{"compound": "cubic Au1 Pd1 Tl1 Zr1", "space_group": "#216", "method": "r2SCAN meta-GGA", "DOS near EF (about ±0.2 eV) [states/eV per atom]": 0.401, "average Fermi velocity [10⁵ m/s]": 6.550, "Hill shear modulus [GPa]": 16.61, "E_Hill [GPa]": 47.89, "single-crystal elastic constant C11 [GPa]": 137.1, "single-crystal elastic constant C12 [GPa]": 136.6}
{"compound": "rhombohedral Au1 Ga1 Sr2", "space_group": "#160", "method": "MS-B86bl", "DOS near EF (about ±0.2 eV) [states/eV per atom]": 0.745, "average Fermi velocity [10⁵ m/s]": 3.888}
{"compound": "hexagonal Au2 Yb1", "space_group": "#191", "method": "HSE12s", "DOS near EF (about ±0.2 eV) [states/eV per atom]": 0.238, "average Fermi velocity [10⁵ m/s]": 11.29}
{"compound": "cubic Ag1 Al1 Cu1 Hf1", "space_group": "#216", "method": "DFT (PBEsol)", "DOS near EF (about ±0.2 eV) [states/eV per atom]": 0.321, "average Fermi velocity [10⁵ m/s]": 7.350, "Hill shear modulus [GPa]": 36.39, "E_Hill [GPa]": 100.5, "single-crystal elastic constant C11 [GPa]": 162.9, "single-crystal elastic constant C12 [GPa]": 129.4}
{"compound": "cubic KOsO3", "method": "DFT (PBEsol)", "DOS near EF (about ±0.2 eV) [states/eV per atom]": 0.570, "Hill shear modulus [GPa]": 113.1, "E_Hill [GPa]": 289.0, "single-crystal elastic constant C11 [GPa]": 416.0, "single-crystal elastic constant C12 [GPa]": 117.6, "single-crystal elastic constant C44 [GPa]": 93.82}
{"compound": "Lu2NiAl4Si2", "space_group": "I4/mmm", "method": "PBEsol+SOC", "DOS near EF (about ±0.2 eV) [states/eV per atom]": 0.319}
{"compound": "trigonal Pd2 Zn3", "space_group": "#164", "system": "biaxial ε∥ = +1%, (0001) plane", "method": "DFT (PBEsol)", "DOS near EF (about ±0.2 eV) [states/eV per atom]": 0.369, "strain energy [meV per atom]": 1.498, "⟨σ∥⟩ (tension positive) [GPa]": 2.009}
{"compound": "LaNiSb", "space_group": "P63/mmc", "system": "+1.2% biaxial strain in the (10-10) plane", "method": "DFT (PBEsol)", "DOS near EF (about ±0.2 eV) [states/eV per atom]": 0.524, "strain energy [meV per atom]": 1.965, "⟨σ∥⟩ (tension positive) [GPa]": 1.157}
{"compound": "tetragonal Ag1 Mn2 Se4 Sn1", "space_group": "#121", "method": "r2SCAN meta-GGA", "remark": "doubtful", "DOS near EF (about ±0.2 eV) [states/eV per atom]": 0.550}
{"compound": "orthorhombic Ge1 Pt1 Ru3 Si2 Zr2", "space_group": "#38", "method": "WC", "remark": "doubtful: the average over energy may be far from the value at the Fermi level itself, and can even change the other way", "DOS near EF (about ±0.2 eV) [states/eV per atom]": 0.608}
{"compound": "orthorhombic ordered Sn0.5Si0.125Ge0.375", "space_group": "#25", "method": "optB86b-vdW", "DOS near EF (about ±0.2 eV) [states/eV per atom]": 0.119}
{"compound": "tetragonal Al1 Co1 Sc2", "space_group": "#123", "method": "DFT (PBEsol)", "DOS near EF (about ±0.2 eV) [states/eV per atom]": 0.528, "average Fermi velocity [10⁵ m/s]": 3.720, "spin polarisation in the vicinity of the Fermi level [%]": 15.26, "Hill shear modulus [GPa]": 48.58, "E_Hill [GPa]": 124.5, "single-crystal elastic constant C11 [GPa]": 162.7}